First-principles data

DFT-PBEsol run on PbSi5C3Ge3 (P3m1, #156) finished: enthalpy of formation = 0.2 eV atom⁻¹
r2SCAN+D3(BJ) run on Hf2TiTe6 (C2/m, #12) finished: enthalpy of formation = -0.9 eV atom⁻¹
DFT-PBEsol run on RbAg2TlSe2 (P-3m1, #164) finished: enthalpy of formation = -0.4 eV atom⁻¹
BEEF-vdW run on MnFeIr2Co2In2 (P-4m2) finished: enthalpy of formation = 0.0 eV atom⁻¹
PET-OMat-S (machine-learned potential) run on RuNi3 (Pm-3m) finished: enthalpy of formation = 0.2 eV atom⁻¹
DFT-r2SCAN run on Pt3Mg7 (Im-3m) finished: enthalpy of formation = -0.6 eV atom⁻¹
MACE-MPA-0 (machine-learned potential) run on Rb2CuCl3 (I4/mmm, #139) finished: enthalpy of formation = -1.4 eV atom⁻¹
PET-MAD-S 1.6 (machine-learned potential) run on InGa3AsSb3 (Pmm2, #25) finished: enthalpy of formation = -0.2 eV atom⁻¹
PBEsol+D3(BJ) run on Sb2S2Se (Immm, #71) finished: enthalpy of formation = -0.3 eV atom⁻¹
DFT (LDA) run on Fe3Pt2Ni (P3m1, #156) (remark: doubtful: it includes the strain energy of another functional's geometry) finished: enthalpy of formation = 0.1 eV atom⁻¹
r2SCAN+rVV10 run on tin diselenide (P6_3/mmc, #194) finished: enthalpy of formation = -0.2 eV atom⁻¹; vs measured: SnSe2 (P-3m1): formation enthalpy = -124.7 kJ/mol (298 K)
TM run on K3Rb2AuO2Te (P-4m2, #115) finished: enthalpy of formation = -1.0 eV atom⁻¹
DFT-r2SCAN run on Sc4CoNi3 (Pmm2, #25) (remark: doubtful: it includes the strain energy of another functional's geometry) finished: enthalpy of formation = -0.4 eV atom⁻¹
DFT-PBEsol run on RuCo3Al4 (P4/mmm, #123) finished: enthalpy of formation = -0.6 eV atom⁻¹
DFT-PBEsol run on La3In3Si (Imm2, #44) finished: enthalpy of formation = -0.5 eV atom⁻¹
SOGGA run on Nb6MoPd (I4/mmm, #139) (remark: doubtful: it includes the strain energy of another functional's geometry) finished: enthalpy of formation = -0.1 eV atom⁻¹
SevenNet-0 (machine-learned potential) run on Y2OS2 (P21/c) finished: enthalpy of formation = -2.6 eV atom⁻¹
DFT-r2SCAN run on CaNb2Se6 (C2/m, #12) finished: enthalpy of formation = -1.0 eV atom⁻¹
SCAN run on NbRu (P4/nmm, #129) finished: enthalpy of formation = -0.1 eV atom⁻¹
SOGGA run on Fe8Pt (I4/mmm, #139), FM (remark: doubtful: it includes the strain energy of another functional's geometry) finished: enthalpy of formation = 0.0 eV atom⁻¹
r2SCAN+rVV10 run on Sn2Hg2SeTe3 (P3m1, #156) finished: enthalpy of formation = 0.0 eV atom⁻¹
DFT-PBEsol run on SrNbNO2 (P4/mmm, #123) finished: enthalpy of formation = -2.3 eV atom⁻¹
DFT-HSE06 run on KLa2NbO6 (R3, #146) (remark: doubtful: it includes the strain energy of another functional's geometry) finished: enthalpy of formation = -3.1 eV atom⁻¹
SOGGA run on RuCo2NiRhAl5 (Amm2, #38) (remark: doubtful: it includes the strain energy of another functional's geometry) finished: enthalpy of formation = -0.7 eV atom⁻¹
DFT-HSE06 run on NbZrW2C4 (Imma), Imma order with 46% unlike pairs (remark: doubtful: it includes the strain energy of another functional's geometry) finished: enthalpy of formation = -0.3 eV atom⁻¹
MACE-MPA-0 (machine-learned potential) run on CrAu2 (Pnma, #62) (remark: not the ground state) finished: enthalpy of formation = 0.1 eV atom⁻¹
DFT-PBEsol run on chalcopyrite ZnSiP2 (I-42d) finished: enthalpy of formation = -0.3 eV atom⁻¹; vs measured: formation enthalpy = -123.9 kJ/mol
MACE-MPA-0 (machine-learned potential) run on Zr7Rh6 (R-3m) finished: enthalpy of formation = -0.7 eV atom⁻¹
DFT-PBEsol run on FeCo4Pt6Mn (Pmm2, #25) finished: enthalpy of formation = -0.1 eV atom⁻¹
PBEsol+D3(BJ) run on CaSn2Zn3O6 (P4mm, #99) (remark: doubtful: it includes the strain energy of another functional's geometry) finished: enthalpy of formation = -1.4 eV atom⁻¹
DFT (LDA) run on PdCN2 (P6_3/mmc, #194) (remark: doubtful: it includes the strain energy of another functional's geometry) finished: enthalpy of formation = 0.3 eV atom⁻¹
DFT (LDA) run on CaCdO2 (P4/nmm, #129) finished: enthalpy of formation = -2.4 eV atom⁻¹